DFT results

- rhombohedral Na2Mn2Cl3F3 (No. 155): r2SCAN+U energy of formation -2.37 eV/atom
- CsAgSe (Cmcm): GGA-PBE energy of formation -0.73 eV/atom
- tetragonal Rb2ScF5 (No. 123): r²SCAN energy of formation -3.65 eV/atom
- La2SnGe2 (P4/mbm): GGA-PBEsol energy of formation -0.84 eV/atom